Calculated properties

Sr<sub>6</sub>Sn<sub>2</sub>Ge in P-62m, no. 189
functional: r2SCAN meta-GGA
elastic constant (C11): 52.4 GPa
elastic constant (C12): 21.6 GPa
elastic constant (C13): 15.9 GPa
elastic constant (C33): 55.2 GPa
elastic constant (C44): 23.3 GPa

MnPt<sub>5</sub>Ge in P4/mmm, no. 123
functional: r2SCAN meta-GGA
elastic constant (C11): 299 GPa
elastic constant (C12): 187 GPa
elastic constant (C13): 165 GPa
elastic constant (C33): 272 GPa
elastic constant (C44): 85.3 GPa
elastic constant (C66): 117 GPa

Rb<sub>3</sub>TlO<sub>2</sub> in Pmmn, no. 59
functional: r2SCAN+rVV10
elastic constant (C11): 30.6 GPa
elastic constant (C12): 13.3 GPa
elastic constant (C13): 10.4 GPa
elastic constant (C22): 44.8 GPa
elastic constant (C23): 12.6 GPa
elastic constant (C33): 24.6 GPa

Y<sub>2</sub>ScZn<sub>2</sub> in P4/mbm, no. 127
functional: r2SCAN meta-GGA
elastic constant (C11): 94.5 GPa
elastic constant (C12): 58.0 GPa
elastic constant (C13): 43.6 GPa
elastic constant (C33): 93.9 GPa
elastic constant (C44): 34.2 GPa
elastic constant (C66): 43.9 GPa